Simulation summary

| crystal | system | functional | remark | result |
|---|---|---|---|---|
| O-MoOCl3*-bearing amorphous SiO2 surface with 4.1 OH per nm², made by O-H* + MoOCl4 → O-MoOCl3* + HCl | H2 adsorbed, 1.45 nm² cell | optB88-vdW//r2SCAN+rVV10 | not checked against measurements; one patch of a glass that a learned potential made; the slab has a lower form | molecular adsorption energy (negative if bound) -0.03 eV |
| vacuum-separated Hf0.5Zr0.5O2 (001) slab containing 2 cation planes and constructed from the non-centrosymmetric orthorhombic structure (space group Pca2_1) | polar axis c, Hf and Zr in alternate planes, with 2 H2O taken up on each face and 1 × (H⁺ taken off on the positive face and H⁺ added on the negative face) per 26 Å² cell | HSE06 on r2SCAN+rVV10 geometries | not checked against measurements; rough, as the bare film leaves this phase | energy change from the bare film (per cell, taking up H2O, negative if favorable) -4.313 eV |
| a-HfO2 with a surface OH coverage of 6.7 per nm² | reaction O-H* + Hf(MeCp)2Me2 → O-Hf(MeCp)2Me* + CH4 (Hf(MeCp)2Me2 = dimethylbis(methylcyclopentadienyl)hafnium) at a full inhibitor layer of acetic acid (bound by AcOH + OH* → C2H3O2* + H2O; 6.7 per nm²), less one molecule per cell,, 1.19 nm² cell | HSE06-D3(BJ)//r2SCAN+rVV10 | not checked against measurements; a surface atom is drawn up, over an unknown barrier; an unconfirmed saddle; one patch of a glass that a learned potential made | transition-state energy (relative to the separated reactants) 0.74 eV; activation barrier (from the adsorbed state) 1.57 eV; shift of the transition-state energy by the inhibitor (inhibited less uninhibited surface, each at its best site) 1.36 eV |
| reaction intermediate of RhCl(PF3)2 + SiH4 → RhH(SiH3)Cl(PF3)2 (oxidative addition, gas phase) | singlet, with both the old and the new bonds | r2SCAN-D4//ωB97X-D3(BJ) | not checked against measurements | enthalpy at 298 K relative to the separated reactants -83.5 kJ/mol |